DFT results

Ni$_5$Pd$_3$Cu$_4$Sn$_4$ (Pmmm, orthorhombic)
functional: DFT (PBEsol)
bulk elastic modulus: 168 GPa

PtPd$_2$Cu (Cmcm, orthorhombic)
functional: EAM (force field)
bulk elastic modulus: 211 GPa

Mo$_4$C$_3$ (R3m, rhombohedral)
functional: SevenNet-0 (machine-learned potential)
bulk elastic modulus: 236 GPa

MoRh$_2$Cu (I4/mmm, tetragonal)
functional: MACE-MPA-0 (machine-learned potential)
bulk elastic modulus: 242 GPa

Au$_4$Li$_2$Pd (Immm, orthorhombic)
functional: r2SCAN meta-GGA
bulk elastic modulus: 107 GPa

LuBiO$_4$ (P2/c, monoclinic)
functional: SevenNet-l3i5 (machine-learned potential)
remark: doubtful
bulk elastic modulus: 130 GPa

Fe$_4$CoAl (P4/mmm, tetragonal)
functional: PET-OMat-S (machine-learned potential)
bulk elastic modulus: 135 GPa

TiP$_2$S$_6$ (R3, rhombohedral)
functional: rVV10
bulk elastic modulus: 23 GPa

Ag$_2$HgGeS$_2$Se$_2$ (Fmm2, orthorhombic)
functional: DFT (PBEsol)
bulk elastic modulus: 60 GPa

IrCu2Al4 (Cmmm)
functional: DFT (PBEsol)
bulk elastic modulus: 147 GPa

La4H3FCl8 (Imm2)
functional: rVV10
bulk elastic modulus: 30 GPa

Ta$_6$W$_5$Ru (Immm, orthorhombic)
functional: DFT (PBEsol)
bulk elastic modulus: 267 GPa

A15 Ta$_3$Si (Pm$\bar{3}$n, cubic)
functional: r2SCAN meta-GGA
bulk elastic modulus: 208 GPa

AcLaTl$_2$TeSe$_3$ (Pm, monoclinic)
functional: SevenNet-l3i5 (machine-learned potential)
bulk elastic modulus: 26 GPa

FrCs$_3$CuBr$_3$ (Amm2, orthorhombic)
functional: DFT (PBEsol)
bulk elastic modulus: 11 GPa

ordered In$_{0.5}$Ga$_{0.5}$S (C2/m, monoclinic)
functional: r²SCAN+D3(BJ)
bulk elastic modulus: 34 GPa